Computed values

Formula; Space group; System; Functional; Remark; Result
Ta₂Se₅; No. 59; (001) biaxial strain, ε = -3%; GLLB-SC; -; electron effective mass m* 0.36 m_e
Gd₂Pd₆In; No. 164; -; r²SCAN; -; formation enthalpy -0.74 eV atom⁻¹
SeS₂; No. 164; -; mTASK; -; computed Eg (direct) 1.314 eV
Ca₃Mg₂Cu₂As₄; No. 164; -; PBEsol; -; "threshold energy for strong absorption (10 per micrometer) 1.835 eV; optical reflectivity at a wavelength of 589 nm 47.59 %; 589 nm refractive index 5.028; optical constant k at λ = 589 nm 1.427; 193 nm refractive index 1.185; optical constant k at λ = 193 nm 2.204"
KPH; No. 1; -; r²SCAN; doubtful: this method may have relaxed the cell to another structure than the given one; directionally averaged hole effective mass (harmonic mean) 2.034 m_e
PbCdSn₂Se₄; No. 74; -; r²SCAN; -; "volumetric mass density 6.762 g/cm³; nearest-neighbor distance averaged over all atoms 2.961 Å; lattice parameter a 8.451 Å; lattice constant b 8.474 Å; c 11.97 Å"
Rb2MnFeC6N6; Fm-3m; +1% uniaxial strain along [111], other dimensions held; AM05; -; "near-Fermi-level density of states (DOS, window half-width ≈ 0.4 eV) 0.269 states/eV per atom; spin polarization around the Fermi energy -89.34 %; maximum atom-resolved spin moment 0.876 Bohr magnetons"
HfZrSnSe₆; No. 148; R-3-ordered, unlike-pair fraction 0%; rev-vdW-DF2; -; "near-Fermi-level density of states (DOS, window half-width ≈ 0.4 eV) 0.211 states/eV per atom; energy relative to the R3 ordering -16.07 meV/atom"